Simulation summary

amorphous SiO2 with 4.1 OH per nm², etch step (*O)SiF3 + HF(g) → *OH + SiF4(g) (HF breaking the last Si-O back bond; once the site has reacted with 1 HF), at a site where one Si atom starts bonded to F at 1.56, F at 1.57, F at 1.57, O at 1.59 Å, 1.45 nm² cell / r2SCAN+rVV10 (remark: one patch of a glass that a learned potential made; one site of one small amorphous model; the saddle covers only part of the step; the surface is metastable, as it has a lower form) / r(Si-F) at the TS, bond formed: 1.90 Å / r(O-H) at the TS, bond formed: 1.18 Å / r(F-H) at the TS, bond broken: 1.19 Å / r(Si-O) at the TS, bond broken: 1.74 Å / lower bound on the barrier's imaginary frequency along the reaction coordinate at the transition state: 747 cm⁻¹
mono-H-terminated Si(100)-(2×1) (one H bonded to each dimer atom), etch step (*Ge)(*Si)(*SiH)SiF + HF(g) → (*Ge)(*Si)SiF2 + *SiH2 (HF breaking the Si-Si dimer bond; Ge in place of one of the site's Si neighbours), lateral cell area of 1.18 nm² / r2SCAN+rVV10 / r(Si-F) at the TS, bond formed: 2.02 Å / r(Si-H) at the TS, bond formed: 2.02 Å / r(F-H) at the TS, bond broken: 1.02 Å / Si-Si distance at the transition state, a bond that the reaction breaks: 2.92 Å / lower bound on the barrier's imaginary frequency along the reaction coordinate at the transition state: 354 cm⁻¹